First-principles data

When AlTi2O5 (Cmcm) is calculated with HSE06 hybrid DFT, the theoretical smallest direct band-gap energy Eg,dir is 1.62 eV, the crystallographic density Dx is 3.87 g/cm3 and the E_compound − E_competing phases is 27 meV atom⁻¹. We ran r2SCAN meta-GGA on Li2Sr2Ge5O13 (P-1) and found that its theoretical smallest direct band-gap energy Eg,dir is 3.94 eV. We ran r²SCANh on TiTaSbO6 (P-1) and found that its theoretical smallest direct band-gap energy Eg,dir is 3.57 eV, its theoretical band gap with SOC is 3.51 eV, its crystallographic density Dx is 6.76 g/cm3 and its E_compound − E_competing phases is 8 meV atom⁻¹. We ran r2SCAN meta-GGA on Sr6CdZr(BO3)6 (R-3) and found that its theoretical smallest direct band-gap energy Eg,dir is 4.83 eV.